DFT results

- aqueous [Ge(C7H5O3)(OH)3(H2O)], trigonal bipyramidal, singlet, ligand bound by 1 carboxyl O, protonated at phenolic O; ligand, in any protonation state: salicylate: ωB97M-V/SMD//B3LYP-D4 with no outer waters Wiberg bond order between germanium and the coordinated carboxyl oxygen 0.52, smallest WBI between Ge and coordinated OH⁻ 0.77, max. WBI(Ge–OH) 0.78, Wiberg bond index between germanium and the aqua ligand 0.29